- Bi₃SbS₆ (space group P2₁/m, #11): HSE06 theoretical E_gap 1.5 eV
- Pt9Ag17Si (space group R3m): r²SCAN atomic volume 16 A^3/atom
- ZnTm₈Pb₁₅Sb₈O₄₈ (011) surface (space group P1, #1): r²SCAN surface energy 0.8 J/m2
- tungsten palladium silicide (WPd₇₂Si₂₃) (space group P1, #1): PBEsol theoretical E_gap 0.0 eV
- SrS2 (space group I4/mcm): r2SCAN+rVV10, without spin-orbit coupling, at 300 K electron density-of-states effective mass 2.08 m₀, hole density-of-states effective mass 0.69 m₀
- Ag-Cd-Al compound Ag₄Cd₃Al (space group P4/mmm, #123): r²SCAN E_f -0.1 eV per atom
- luzonite-type AlGa₃As₄, Si atom occupying a Ga lattice site: the study of a defect (r2SCAN, against HSE06's band edges) defect formation energy E_f (EF at midgap, most favorable chemical potentials) 0.41 eV
- Y4TeS2 (space group Cmcm): r2SCAN+rVV10 magnetic moment per atom 0.0 Bohr magnetons per atom